{"compound": "tantalum monocarbide", "space_group": "#225", "system": "cleavage along the (110) plane, cut between atomic planes 1.58 Å apart, with Ta and C outermost on both sides", "method": "PBEsol on rescaled r2SCAN geometries", "remark": "not checked against measurements; may be of another magnetic state; may depend on the slab's thickness", "relaxed work of separation W_sep in the 1×1 surface cell (both surfaces combined) [J m⁻²]": 7.22}
{"compound": "amorphous Ta₂O₅ film surface with an areal OH density of 4.7/nm²", "system": "reaction [C2H3O2]* + Ru(tmm)(CO)3 → [C2H3O2]Ru(tmm)(CO)2* + CO (Ru(tmm)(CO)3 = tricarbonyl(trimethylenemethane)ruthenium) at a full inhibitor layer of acetic acid (bound by AcOH + OH* → C2H3O2* + H2O; 3.9 per nm²), less one molecule per cell,, 1.27 nm² cell", "method": "optB88-vdW//r2SCAN+rVV10", "remark": "not checked against measurements; one patch of a glass that a learned potential made; the slab has a lower form", "adsorbed-product state energy with respect to the isolated reactants [eV]": 0.00, "ΔE, separated reactants → separated products [eV]": 0.33}
{"compound": "AlN(0001), with NH2 on three in four of the top Al atoms and NH3 on the rest", "system": "RuO4 adsorbed, 1.00 nm² cell", "method": "transition-state theory on HSE06-D3(BJ)//r2SCAN+rVV10", "remark": "not checked against measurements; the polar slab has an unscreened field", "Arrhenius E_a for molecular desorption at 250 °C [eV]": 0.32, "150 °C rate constant for desorption as the intact molecule, as log10(k/s⁻¹)": 11.3, "250 °C rate constant for desorption as the intact molecule, as log10(k/s⁻¹)": 12.0, "350 °C rate constant for desorption as the intact molecule, as log10(k/s⁻¹)": 12.5, "450 °C rate constant for desorption as the intact molecule, as log10(k/s⁻¹)": 12.8}
{"compound": "the aqueous half-reaction [VO(OH)(H2O)4]⁺ + e⁻ ⇌ [V(OH)3(H2O)3]", "method": "r2SCAN-D4/SMD//B3LYP-D4 with no outer waters and a literature proton hydration energy", "remark": "the same calculation in ωB97M-V/SMD missed its lab check; the method's mean absolute error on like measurements is 0.26 V", "standard electrode potential vs SHE [V]": -0.39}
{"compound": "subsurface interstitial O under the Ni/Si-terminated NiSi(111) surface", "system": "axes b < a < c, the most weakly bound atom of an adsorbed layer of 10.4 O atoms/nm² (8 per cell), with the others left on the surface, most stable site 2.15 to 4.3 Å deep", "method": "rev-vdW-DF2", "remark": "the layer reconstructs the surface, and other reconstructions may be lower", "O height above the topmost atoms of the clean surface [angstrom]": -3.57, "shortest d(O–Si) [angstrom]": 1.69, "shortest d(O–Ni) [angstrom]": 1.98, "nearest-neighbor O–O distance between this atom and the rest of the layer [angstrom]": 4.84, "QTAIM charge of O [e]": -1.58}
{"compound": "α-silicon nitride", "space_group": "#159", "system": "Ir_Si center, on the 6c site with 4 N neighbours at a mean 1.74 Å, with the pure elements as reservoirs", "method": "hybrid DFT (HSE06)", "remark": "a hybrid suits this metal reservoir poorly; not checked against measurements", "ΔH_f (E_F = E_VBM + E_g/2) [eV]": 7.14, "energetically most favorable charge state, Fermi level halfway between VBM and CBM [e]": 0.00, "E_f(q = +1, E_F = E_VBM) [eV]": 4.99, "E_f(q = 0, E_F = E_VBM) [eV]": 7.14, "E_f(q = -1, E_F = E_VBM) [eV]": 10.34, "E_f(q = -2, E_F = E_VBM) [eV]": 14.63}
{"compound": "gaseous TaI4", "system": "name: tantalum tetraiodide", "method": "ωB97M-V//ωB97X-D3(BJ)", "Ta(5d) character of the attached electron's orbital at the anion's equilibrium geometry [%]": 69, "I(5p) character of the attached electron's orbital at the anion's equilibrium geometry [%]": 26, "proportion of the added electron's orbital lying outside the occupied shells of the free atoms at the optimized anion geometry [%]": 5, "root-mean-square (RMS) radius of the orbital occupied by the extra electron in the geometry-optimized anion [angstrom]": 2.0}
{"compound": "clean TiN(100)", "system": "reaction [C4H10O3P]* + Ru(dmbd)(CO)3 → [C4H10O3P]Ru(dmbd)(CO)2* + CO (Ru(dmbd)(CO)3 = tricarbonyl(2,3-dimethylbutadiene)ruthenium) at a full inhibitor layer of butylphosphonic acid (bound by BuPO3H2 → PC4H10O3* + ½ H2; 5.6 per nm²), 1.78 nm² cell, gas at 10 Pa", "method": "transition-state theory on optB88-vdW//r2SCAN+rVV10", "remark": "not checked against measurements; from a constrained structure, not a true saddle; with estimated vibrations", "Arrhenius activation energy of the surface reaction starting from the adsorbed state at 250 °C [eV]": 7.48, "log10 of the surface reaction rate constant relative to the adsorbed state, k in s⁻¹, T = 250 °C": -61.0, "log10 of the reactive sticking coefficient at 250 °C": -74.7}